First-principles data

Within r2SCAN on HSE06 geometries, a F–Ga defect pair (F_O–Ga_Mg) in MgO (magnesium monoxide) (space group Fm3̄m) (charge +1, spin 1/2, about C4v symmetry, nucleus: O with 5 Mg at 2.09 to 2.13 Å and 1 Ga at 2.15 Å, 2.15 Å from the atom with the most spin, mean of 4 alike) (remark: this charge is never the stable one) is found to have a quadrupole coupling eQVzz/h of ¹⁷O of -1.54 MHz and a net spin on the atom (in its Voronoi cell) of 0.087 electrons.
A struck Si lattice atom in SiO₂ (silicon(IV) oxide) (alpha-quartz lattice, 180-atom simulation box at 0 K, single 35.7 eV recoil event along [-0.06 -0.94 1 0.29] from a site 4-fold coordinated by O, 48° off head-on with a bonded neighbor, O atom 1.1 Å along and 1.2 Å off the launch line) was studied in r2SCAN meta-GGA (remark: not checked against measurements), where its energy stored in the relaxed damage equals 11.90 eV.
a WSe₂ stack of 6 layers with layer stacking AbA BcB CaC AbA BcB AbA, sites lettered from the bottom (site letters run upward through the stack, cations lowercase and anions uppercase) was studied in HSE06 on r2SCAN+rVV10 geometries (remark: not checked against measurements), where its share of the conduction band minimum on layer 5 from the bottom equals 4 % and its share of the conduction band minimum on layer 6 from the bottom equals 1 %.
Within r2SCAN meta-GGA, the Ta-S complex formed by replacing two Cu atoms with one Ta and one S in Cu (copper) (space group Fm3̄m) (supercell size 108 sites, actual separation 5.06 Å, lattice-site separation 5.05 Å, 1 shared neighboring host atom) is found to have a shortest S-Cu distance of 2.48 Å and a displacement of S off the lattice site of 0.04 Å.
Within transition-state theory on rev-vdW-DF2//r2SCAN+rVV10, the etch step (*N)3Si(OH) + H2O(g) → (*N)2Si(OH)2 + *NH (H2O breaking the Si-N back bond, with a neighbouring group of the surface as the proton's relay) on NH₂/NH-terminated β-Si₃N₄(101̄0) (4.5 NH₂/nm², 4.5 NH/nm²) (supercell cross-section 1.32 nm²) (remark: r2SCAN+rVV10 missed its lab check on barriers) is found to have a log10 of the rate of crossing the barrier in s⁻¹ (from the gas at 1 Torr, per free site, 25 °C) of -31.9, a log10 of the rate of crossing the barrier in s⁻¹ (from the gas at 1 Torr, per free site, 250 °C) of -17.6, a log10 of the rate of crossing the barrier in s⁻¹ (from the gas at 1 Torr, per free site, 600 °C) of -9.8, a log10 of the rate constant of crossing the barrier in s⁻¹ (from the adsorbed state, 25 °C) of -30.7, a log10 of the rate constant of crossing the barrier in s⁻¹ (from the adsorbed state, 250 °C) of -12.5 and a log10 of the rate constant of crossing the barrier in s⁻¹ (from the adsorbed state, 600 °C) of -2.9.
Within LAK ΔSCF on r2SCAN geometries, a metal with a share of the trapped electrons at an O vacancy holding one H (charge -1; with two electrons trapped on metals) in am-Ga₂O₃ (remark: not checked against measurements; a learned potential made the glass; some sites aren't minima in HSE06; some sites include a lasting rearrangement of the glass) is found to have a scatter (1σ) of the core-level Ga 2p binding-energy shift (over 52 sites where that is Ga) of 0.31 eV.
Within harmonic transition-state theory on rev-vdW-DF2, the reaction Co(iPr-amd)* + O* → Co* + CH3CH(CH3)NC(CH3)(O)NCH(CH3)CH3* on Co(0001) (iPr-amd: N,N'-diisopropylacetamidinate) (remark: this method missed its lab check on barriers; the path's real top is probably higher; only an estimate, as no saddle converged) is found to have a log10 of the forward rate constant in s⁻¹ (200 °C, per site at unit coverages) of -9.5, a log10 of the forward rate constant in s⁻¹ (300 °C, per site at unit coverages) of -5.8, a log10 of the forward rate constant in s⁻¹ (400 °C, per site at unit coverages) of -3.2 and a log10 of the backward rate constant in s⁻¹ (300 °C, per site at unit coverages) of 8.3.
A Zn atom (bonded to 4 O at 1.95 to 2.03 Å) in a-GaZnO (Ga:Zn = 1:5) (no defects, quench #5) was studied in r2SCAN meta-GGA (remark: such values missed their lab check; a learned potential made the glass), where its quadrupole coupling C_Q of ⁶⁷Zn equals 31.9 MHz and its field-gradient asymmetry η equals 0.25.